{"formula": "tetragonal Fe1 Hf1 Ir2", "sg": "P4/mmm, tetragonal", "xc": "mTASK", "calculated band gap E_g [eV]": 0.00}
{"formula": "orthorhombic B1 Co1 Ni1", "sg": "Aem2, orthorhombic", "case": "-0.75% equibiaxial strain in (100)", "xc": "DFT (PBEsol)", "volume per atom [Å³/atom]": 8.3}
{"formula": "monoclinic ordered InGa0.5Al0.5O3", "sg": "Cm, monoclinic", "case": "-0.5% equibiaxial strain in (010)", "xc": "DFT (PBEsol)", "volume per atom [Å³/atom]": 11.5}
{"formula": "monoclinic ordered Ge0.5Sn0.5O2", "sg": "C2, monoclinic", "xc": "DFT (PBEsol)", "volumetric mass density [g/cc]": 3.701, "mean nearest-neighbour (NN) spacing [Å]": 1.793, "a-axis length [Å]": 5.401, "b [Å]": 9.397, "c-axis lattice parameter [Å]": 9.051, "conventional unit-cell parameter β [°]": 93.95}
{"formula": "cubic CaVO3", "sg": "Pm-3m", "xc": "DFT (r2SCAN)", "calculated band gap E_g [eV]": 0.00}
{"formula": "rhombohedral Cr1 Nb1 O3", "sg": "R-3, rhombohedral", "xc": "WC", "magnetic moment [μB per atom]": 0.49}
{"formula": "Co3Ni2", "sg": "P4/mmm", "case": "+0.75% biaxial strain in the (110) plane", "xc": "HSE03", "magnetic moment [μB per atom]": 1.41, "experiment": "unstrained Co0.6Ni0.4 (alloy, Fm-3m): saturation moment per atom 1.33 μB"}
{"formula": "rhombohedral Mo2 Ta5", "sg": "R-3m, rhombohedral", "xc": "DFT (LDA)", "calculated band gap E_g [eV]": 0.00}
{"formula": "ordered WS1.5Te0.5", "case": "free-standing 2D crystal", "xc": "DFT (PBEsol)", "remark": "doubtful", "ionisation energy [eV]": 5.82}
{"formula": "monoclinic Mo1 Te6 V2", "sg": "C2/m, monoclinic", "case": "-0.75% [100] uniaxial strain", "xc": "r2SCAN+D3(BJ)", "longest center-to-vertex distance in the Te coordination polyhedron [Å]": 2.826}
{"formula": "HfZrSiO6", "sg": "P3m1", "case": "on the lattice of HfZrTiO6", "xc": "r2SCAN+rVV10", "directional harmonic mean hole mass ⟨1/m_h*⟩⁻¹ [m_0]": 1.341}
{"formula": "Ta2Co", "sg": "I4/mcm", "case": "-3% uniaxial strain along [110]", "xc": "EAM (force field)", "strain energy per atom [meV atom⁻¹]": 8.364, "uniaxial tensile stress (negative in compression) [GPa]": -5.439}
{"formula": "monoclinic Al2 B2 P3 Sb1", "sg": "Cm, monoclinic", "xc": "PBEsol+D3", "ΔE_f [eV per atom]": -0.17}
{"formula": "rhombohedral C3 I3 N3", "sg": "R-3c, rhombohedral", "xc": "HSE06+D3", "a-axis length [Å]": 7.994, "c-axis lattice parameter [Å]": 23.00, "volumetric mass density [g/cc]": 3.590, "mean nearest-neighbour (NN) spacing [Å]": 1.578, "smallest first-neighbour distance of carbon [Å]": 1.328, "longest center-to-vertex distance in the C coordination polyhedron [Å]": 1.328}
{"formula": "triclinic Co3 Mn2 Pt3 Re1 V3", "sg": "P-1, triclinic", "case": "-0.75% equibiaxial strain in (100)", "xc": "DFT (PBEsol)", "remark": "doubtful", "a-axis length [Å]": 5.161, "b [Å]": 5.185, "c-axis lattice parameter [Å]": 6.325, "volumetric mass density [g/cc]": 13.59, "mean nearest-neighbour (NN) spacing [Å]": 2.557, "smallest first-neighbour distance of cobalt [Å]": 2.546}
{"formula": "monoclinic Cs2 Hg1 S4 Sn1", "sg": "C2, monoclinic", "xc": "DFT (LDA)", "remark": "doubtful: it includes the strain energy of another functional's geometry", "ΔE_f [eV per atom]": -0.84}